formula & case & functional & remark & result \\
\hline
reaction Ru(C6H6)(chd)* + O* → Ru(C6H6)* + cyclo[CH(O)CH2CH2CHCHCH]* on Ru(0001) precovered with 7.5 O per nm² & 1.59 nm² cell, chd: 1,3-cyclohexadiene & harmonic transition-state theory on optB88-vdW//rev-vdW-DF2 & the same calculation in rev-vdW-DF2 missed its lab check on clean surfaces' barriers; only an estimate, as no saddle converged; may be too fast, as any rise to the separated fragments isn't counted & log10 of the forward reaction rate per site in s⁻¹ at unit coverages and 200 °C -34.3; log10 of the forward reaction rate per site in s⁻¹ at unit coverages and 300 °C -26.2; log10 of the forward reaction rate per site in s⁻¹ at unit coverages and 400 °C -20.5 \\
*Mo(CH$_3$)I$_3$ + *H → *MoI$_3$ + *CH$_4$ on Mo(110) & - & harmonic transition-state theory on r2SCAN+rVV10//rev-vdW-DF2 & the same calculation in rev-vdW-DF2 missed its lab check on barriers; the path may rise further; only an estimate, as no saddle converged & log10 of the forward reaction rate per site in s⁻¹ at unit coverages and 200 °C 1.5; log10 of the forward reaction rate per site in s⁻¹ at unit coverages and 300 °C 3.6; log10 of the forward reaction rate per site in s⁻¹ at unit coverages and 400 °C 5.1 \\
the reaction BH* → B* + H* on Ir(211) precovered with 14.6 F per nm² & 1.09 nm² cell & harmonic transition-state theory on RPBE//rev-vdW-DF2 & the layer rearranges into a higher form than its reference, and a lower one may exist; the layer has a lower arrangement that the search missed; the layer rearranges into a lower form than its reference & log10 k$_{fwd}$ (s⁻¹) at 200 °C 0.3; log10 k$_{fwd}$ (s⁻¹) at 300 °C 2.5; log10 k$_{fwd}$ (s⁻¹) at 400 °C 4.1 \\